Simulation summary

Calculations on the etch step (*C)2(*CF)CF + F(g) → (*C)2CF2 + *CF• (F• breaking the C-C dimer bond) on C(100)-(2×1):F diamond, singly F-terminated dimer atoms (1.01 nm² surface cell) with r2SCAN+rVV10 yield a length of the new C-F bond in the product of 1.35 Å.